Br6 Ca2 Hg1 in #12 was studied in MACE-MPA-0+D3(BJ) (machine-learned potential), where its lowest ω_opt(Γ) (< 0 if imaginary) equals 32.33 1/cm. Within DFT (r2SCAN), a Mg substitutional (MgNi) in fcc nickel (1/27 substitution) (remark: doubtful: it includes the strain energy of another functional's geometry) is found to have a substitutional energy of 0.07 eV. Within SG4, the (11-20) surface of La2Ag2SiSn in P3m1 (9.3 Å film) (remark: doubtful: it includes the strain energy of another functional's geometry) is found to have a surface energy γ of 1.20 J/m2. A neutral vacancy on the Al sublattice (VAl) (site 1 of 6) in Al6 As1 Sb5 in #8 (48-site supercell, all Δμ = 0 relative to the elemental phases) was studied in PET-MAD-S 1.6+D3(BJ) (machine-learned potential), where its defect formation enthalpy ΔHf equals 2.80 eV. Within DFT (r2SCAN), the Cu1 Ge1 Zr1 (001) surface in #62 (14.6 Å slab) is found to have a mean nearest-neighbour (NN) spacing of 2.560 Å, a distance between the top and bottom atomic planes of the slab of 13.68 Å and a min. internuclear distance of 2.421 Å. A neutral H interstitial in Zn2SnSi2O8 in C2/m (26-atom cell, from the pure elements) was studied in DFT (r2SCAN), where its defect formation enthalpy ΔHf equals 1.17 eV. A Bi dopant on a Se site (BiSe) in Cr1 S5 Se1 Ta2 in #8 (1/4 substitution) was studied in DFT (r2SCAN) (remark: doubtful: the average over energy may be far from the value at the Fermi level itself, and can even change the other way), where its spin polarization near the Fermi level equals -69.22 %. the Hf1 N2 Ta1 (10-10) surface in #164 (5.2 Å slab) was studied in HSE12s (remark: doubtful: it includes the strain energy of another functional's geometry), where its surface energy γ equals 1.67 J/m2. 211 MAX phase Nb2AlC was studied in revTPSS, where its density of states N(E) averaged over approximately EF ± 0.4 eV equals 0.371 states/eV per atom. A neutral native C interstitial (C_i) in C3 N3 Nb4 Ta2 in #164 (supercell of 48 atoms) was studied in SG4, where its density of states N(E) averaged over approximately EF ± 0.4 eV equals 0.319 states/eV per atom. the S1 Sc2 (10-10) surface in #194 (5.9 Å slab) was studied in DFT (r2SCAN), where its work function φ equals 3.44 eV. B4 Nb3 in #12 was studied in PBEsol+DMFT, where its maximum PM-phase persistent d-shell moment equals 0.036 μB and its largest instantaneous d-electron local moment equals 1.683 μB. Within GW (G0W0 from r2SCAN), a neutral vacancy on the Te sublattice (VTe) (next to 2 Mo and 1 W) in Mo3 S4 Te4 W1 in #25 (supercell of 24 atoms) is found to have a calculated largest spacing between adjacent energy levels near the Fermi level of 0.617 eV and a calculated energy gap between occupied and unoccupied states of 0.617 eV. C5 Mo2 Ti3 in #12 was studied in WC, where its calculated energy band gap equals 0.00 eV. the F1 O7 Ta3 (010) surface in #65 (5.3 Å slab) was studied in hybrid DFT (HSE06), where its surface energy γ equals 1.44 J/m2. A Ca dopant on a Rb site (CaRb) in Rb1 Te1 in #55 (1/16 substitution) was studied in DFT (PBEsol) (remark: doubtful: the moment doesn't fit the electron count, so bands are partly filled on this k-mesh), where its calculated largest spacing between adjacent energy levels near the Fermi level equals 0.438 eV and its calculated energy gap between occupied and unoccupied states equals 0.000 eV.